DFT results

We ran r2SCAN+rVV10 on a surface O atom (bonded to 2 Ta, and to Ti of the adsorbate; 1.8 Å below the adsorbate-free surface's top heavy atom) beside the adsorbed product of the step O-H* + Ti(OiPr)4 → O-Ti(OiPr)3* + iPrOH on non-crystalline Ta2O5 carrying 4.7 OH per nm² of surface (coverage 0.79 per nm²) (remark: one small patch, and a learned potential made the glass; the surface is metastable, as it has a lower form; the product may have lower forms) and found that its shortest bond length O-Ta is 1.97 Å, its longest bond length O-Ta is 2.09 Å and its bond length O-Ti (to the adsorbate) is 2.13 Å.